Calculated properties

gaseous B(vinyl)3, name: trivinylborane by binary-encounter-Bethe (BEB) theory on Hartree-Fock orbitals with an ωB97M-V threshold (remark: this method missed its lab check) → total electron ionization (EI) cross-section maximum 16.2 Å²
amorphous In-Ga-Zn-O (In:Ga:Zn = 4:1:1), In atom (bonded to 6 O; 3.40 Å from the defect) at interstitial H (charge -1; as H on metal; nearest metals Ga at 1.6 Å, In at 2.0 Å, In at 3.1 Å, In at 3.3 Å and In at 3.4 Å) by r2SCAN meta-GGA (remark: not checked against measurements; a learned potential made the glass; usually not the lowest form at this charge; includes a lasting rearrangement of the glass; without the cell's charged background, about 0.2 eV higher per unit of positive charge; with the core hole its sign may differ) → In 1s XPS binding energy shift (initial-state approximation) referenced to the mean of all In sites in the defect-free film -0.21 eV, initial-state ΔBE(In 1s) vs. the same atom without the defect 0.00 eV
HfO₂ (space group Pca2₁), La_Hf-N_O associate, most stable configuration of each charge state by HSE06 hybrid DFT (remark: the supercell may bias an open shell's anisotropy; a charge isn't stable at this strain; not checked against measurements) → E_form(ε_biax = -2%) − E_form(ε_biax = 0), (001) plane, q = +1, EF = EV 514 meV
amorphous In-Ga-Zn-O (In:Ga:Zn = 2:3:1), O atom (bonded to 1 Ga and 2 Zn; 2.67 Å from the defect) at an O vacancy holding one H (charge +1; as H on metal; the missing O was bonded to 2 In and 1 Ga; nearest metals Ga at 1.9 Å, In at 1.9 Å, In at 2.5 Å, Ga at 2.9 Å and Zn at 3.0 Å) by HSE06 on r²SCAN geometries (remark: such values missed their lab check; a learned potential made the glass) → ¹⁷O C_Q 5.96 MHz
iridium at the Σ9 (114)[1-10] symmetric tilt grain boundary in bcc molybdenum, one solute per 0.84 nm² of boundary area by r2SCAN meta-GGA (remark: only its sign was checked against measurements) → effect of solute on work of separation, per solute atom, Rice-Wang (positive = cohesion-enhancing, negative = embrittling), ground-state solute site on either fracture surface 0.27 eV, ΔW_sep (solute at its lowest-energy fracture-surface site) 0.05 J m-2
wurtzite ZnO (space group P63mc), Ru on Zn's site, net spin 0 μB at charge +2 and 1 μB at charge +1, in a metastable form at charge +1 by r2SCAN meta-GGA (remark: a lower electronic state was found; such energies were too low in their lab check) → vertical excitation energy from the defect level to the CBM, initial charge state +1 1.21 eV, classical (Franck-Condon) emission energy for radiative hole capture at charge +1 0.05 eV
amorphous Ga-Zn oxide (Ga:Zn = 1:5), Zn atom (bonded to 3 O and 1 H; to 4 O without the defect; 1.89 Å from the defect) at an O vacancy holding one H (charge +1; as H on metal; the missing O was bonded to 2 Ga and 1 Zn; nearest metals Ga at 1.7 Å, Zn at 2.0 Å, Ga at 2.9 Å, Zn at 3.1 Å and Ga at 3.4 Å) by LAK on r²SCAN geometries (remark: such values missed their lab check; a learned potential made the glass) → C_Q(⁶⁷Zn) 27.1 MHz
InGaZnO₄ (space group P2/m), Mn_Ga center, Ga and Zn ordered in rows, charge -1, spin 5/2, about Cs symmetry, nucleus: Zn with 4 O at 1.93 to 2.01 Å, 3.33 Å from the atom with the most spin, mean of 2 alike by PBEsol on HSE06 geometries → spin density integrated over the atom's Voronoi cell 0.008 electrons
wurtzite AlN, Ge_Al-Sc_Al associate, charge +1, atom: N with 1 Ge at 1.85 Å, 2 Al at 1.89 to 1.91 Å and 1 Sc at 2.08 Å, 1.8 Å from the defect by r²SCAN ΔSCF (remark: such values missed their lab check) → ΔBE(N 1s) vs. defect-free bulk 0.85 eV, initial-state component of the nitrogen 1s XPS chemical shift, referenced to the defect-free host 1.09 eV, screening contribution to the N 1s binding-energy shift with respect to the pristine crystal -0.24 eV
(0001)-oriented wurtzite AlN between shorted (001)-oriented silver electrodes, tFE = 8 cation layers, Ag (FCC) strained to match the FE, single domain, abrupt metal/FE interfaces by HSE06 band edges on the r²SCAN+rVV10 line-up (remark: this method missed its lab check; the electrode is strained by up to 7.0%; an electrode reconstructed) → electron injection barrier at the electrode from which the polarization points away 4.08 eV, n-type SBH (polarization into the interface) 2.58 eV, Schottky barrier for holes ΦBp (P away from the contact) 1.55 eV, hole Schottky barrier height with polarization pointing toward the interface 3.05 eV
intermediate in the aqueous oxidation of the Si-Si bond of SiH₂F-SiH₃ (a cluster model of silicon) by ClO⁻, 3 further explicit waters, etchant at 1 mol/L, multistep oxidation; at this point: adduct by B3LYP-D4/C-PCM → interatomic distance r(Si-Si) for the bond to the departing group 2.369 Å, Si–O distance to the incoming group 1.876 Å, angle θ between the newly formed bond and the bond to the leaving group (LG) 85 °
SiH₃Cl* → SiH₃* + Cl* on a CoSi(100) slab (Co/Si-terminated) with a preadsorbed EtCp coverage of 1.9 nm⁻², periodic surface cell of 1.56 square nanometres by r²SCAN+rVV10//rev-vdW-DF2 (remark: the same calculation in rev-vdW-DF2 missed its lab check on clean surfaces' barriers; the slab's lower magnetic state isn't used) → reverse activation barrier from the separately adsorbed products 0.64 eV, apparent activation energy relative to the gas-phase reactant -1.44 eV